Simulation summary

formula & space group & case & theory & remark & theoretical bandgap [eV] & measured \\
\hline
HfSeTe & - & freestanding sheet, lattice fixed to that of VSeTe & LDA & - & 0.00 & - \\
monoclinic MoSi$_{3}$C$_{4}$ & Cm & uniaxially strained by -3% along [001], zero transverse strain & PBE & - & 0.00 & - \\
triclinic ordered InSe$_{0.25}$S$_{0.75}$ & P1 & +1.5% (001) biaxial strain, out-of-plane dimension fixed & HSE06@PBE & - & 1.87 & - \\
PbFCl-type ZrOS & - & ε_[110] = +3%, uniaxial & HSE06@PBE & - & 1.89 & - \\
cubic Ca$_{3}$PBi & Pm$\bar{3}$m & - & HSEsol & - & 0.62 & - \\
trigonal Zr$_{2}$GeSiO$_{8}$ & P3 & - & PBE+SOC & - & 4.89 & - \\
Au2InSnSb2 & R3m & -1.5% uniaxial strain along [0001] & PBE+D3(BJ) & - & 0.00 & - \\
orthorhombic BaPbHf$_{2}$O$_{6}$ & Pmm2 & uniaxially strained by +2.4% along [001], zero transverse strain & HSE06@PBE & - & 4.93 & - \\
monoclinic B$_{2}$HfO$_{5}$ & P2$_{1}$/c & - & HSE06@PBE & - & 6.45 & - \\
rhombohedral PtPdSi$_{4}$ & R$\bar{3}$m & lattice fixed to that of PtPdNi$_{4}$ & RPBE & - & 0.00 & - \\
GeY2S4 & I-4m2 & +1.5% uniaxial strain along [001] & HSE06@PBE & - & 1.93 & - \\
trigonal ordered W$_{0.5}$Mo$_{0.5}$N & P$\bar{3}$m1 & ε_[1$\bar{1}$00] = +3%, uniaxial & AM05 & - & 0.00 & - \\
orthorhombic W$_{2}$TeO$_{9}$ & Cmmm & - & LDA & - & 0.38 & - \\
monoclinic Mn$_{2}$Cu$_{3}$ & C2/m & (001) plane strained biaxially by +2% & PBEsol & - & 0.00 & - \\
HCrO2 & Pnma & - & HSE06 & - & 3.95 & HCrO2 (phase not stated): optical gap = 3.0 eV (n-type inner layer of passive film on Cr, pH 8.5 buffer, photocurrent spectroscopy) \\
Mo2SeTe3 & P3m1 & +1.6% uniaxial strain along [0001], other dimensions held & PBE0 & doubtful: the pseudopotential, basis or grid may have caused an error & 1.78 & - \\